According to DFT-PBE, Li2Ag2Sn2SbAs3 in Fmm2 has a formation enthalpy of -0.19 eV atom⁻¹.

According to DFT-PBEsol, the (10-10) facet of Hf2CO in R-3m (5.6 Å thin film) has a surface energy σ of 2.78 J/m^2.

At the DFT-PBEsol level, MgZnAl8Hf2N12 in Cm shows a theoretical band-gap energy of 3.40 eV.

At the DFT-PBEsol level, TaOs2Al in Fm-3m shows a DOS near E_F (about ±0.4 eV) of 0.070 states/eV per atom.